DFT results

Calculations on LiNbO3-type ZnGeO₃ in R3c with HSE yield a max. Γ phonon freq. (computed cell) of 767.9 cm-1.

With GGA-PBEsol, we obtain for MgZrIrGa in F-43m (remark: doubtful) a static dielectric constant ε_0 of 36.4.

With HSE, we obtain for Sc₆Mg₂CO in Fm3̄m a lowest zone-center optical phonon frequency (negative if imaginary) of 72.36 cm-1.

Calculations on VSe in P6₃/mmc (uniaxially strained by +2% along [0001]) with HSE (remark: not the ground state) yield a lowest zone-center optical phonon frequency (negative if imaginary) of 153.2 cm-1.

With evGW@r2SCAN, we obtain for W₂BaK₂O₈ in R3̄m a calculated energy gap of 7.63 eV.

Calculations on In₃CdRh₂ in Fmmm with r²SCAN yield an average distance from Cd to its 4 nearest neighbors of 2.760 Å.

Calculations on Sr3Ta2O8 in R-3m with GGA-PBEsol yield a volume per atom of 15.5 Å³/atom.

With r²SCAN, we obtain for TiRu7 in Fm-3m a density ρ of 11.40 g cm⁻³, an avg. NN distance r_NN of 2.689 Å, a cell length a of 7.605 Å and a mean bond length between the Ru site and its 12 nearest neighbours of 2.689 Å.